Within GGA-PBEsol, the (010) face of Se<sub>4</sub>V<sub>3</sub> in C2/m, #12 (5.0-Å-thick slab) (remark: not the ground state) is found to have a work function φ of 5.01 eV.

A Co-for-Si substitution (Co<sub>Si</sub>) in In<sub>2</sub>O<sub>7</sub>Si<sub>2</sub> in Fd-3m, #227 (site fraction 1/8) was studied in r2SCAN meta-GGA, where its total spin magnetic moment of the cell equals 1 μB and its largest local spin magnetic moment μ<sub>spin</sub> equals 0.863 μB.

The (100) surface of CoPtPdNi in I-4m2 (3.8 Å film) was studied in GGA-PBEsol, where its mean NN distance equals 2.465 Å, its vertical distance between the film's topmost and bottommost nuclei equals 2.243 Å and its minimum interatomic distance equals 2.429 Å.

alpha-P<sub>2</sub>Zn<sub>3</sub> in P4<sub>2</sub>/nmc, #137 was studied in HSE06 hybrid DFT, where its calculated largest E<sub>g</sub> near the Fermi energy equals 1.165 eV and its calculated highest occupied to lowest unoccupied eigenvalue gap equals 1.165 eV. When it is measured, the band gap is 1.5 eV (300 K, direct).

Within PET-OMat-S (machine-learned potential), the (001) face of Fe<sub>3</sub>Ni<sub>6</sub>Pd in P2<sub>1</sub>/m, #11 (8.2-Å-thick slab) is found to have an E<sub>surf</sub> of 2.01 J/m2.

Nb substituting for Cr in TaCr2 in Fd-3m (1 in 16) was studied in HSE06 hybrid DFT, where its substitution energy equals -0.48 eV.

Hf2Ti4BiSb in P-1 was studied in r2SCAN meta-GGA, where its D(E) averaged from about 0.4 eV below to about 0.4 eV above E<sub>F</sub> equals 0.745 states/eV per atom and its ΔE<sub>mix</sub> vs. Cmcm HfTi<sub>2</sub>Sb and Cmcm HfTi<sub>2</sub>Bi equals 3.526 meV atom⁻¹.

Within HSE06+D3, a sheet of Ga2Se5 in C2/m (2 layers) is found to have an EA of 3.68 eV.

Within r2SCAN+rVV10, B<sub>2</sub>Co<sub>9</sub>Ge<sub>4</sub> in I-42m, #121 is found to have a D(E) averaged from about 0.4 eV below to about 0.4 eV above E<sub>F</sub> of 0.594 states/eV per atom, a spin polarization near E<sub>F</sub> of -31.24 % and a largest local spin magnetic moment μ<sub>spin</sub> of 0.959 μB.

Within HISS, the (010) face of Co<sub>2</sub>Ge<sub>3</sub>RhSc<sub>3</sub> in Amm2, #38 (16.6-Å-thick slab) is found to have a D(E) averaged from about 0.2 eV below to about 0.2 eV above E<sub>F</sub> of 0.286 states/eV per atom.

Within GGA-PBEsol, a Mn-for-Fe substitution (Mn<sub>Fe</sub>) (4-fold site) in CuFe<sub>4</sub>NiO<sub>8</sub> in C2/m, #12 (with 25% manganese) (remark: doubtful: the moment doesn't fit the electron count, so bands are partly filled on this k-mesh) is found to have a D(E) averaged from about 0.4 eV below to about 0.4 eV above E<sub>F</sub> of 0.701 states/eV per atom, a spin polarization near E<sub>F</sub> of -27.88 %, a total spin magnetic moment of the cell of 8.493 μB and a largest local spin magnetic moment μ<sub>spin</sub> of 3.259 μB.

Within HSE06 hybrid DFT, the (100) face of MgPSn in P4/nmm, #129 (17.5-Å-thick slab) is found to have a calculated band gap of 0.00 eV.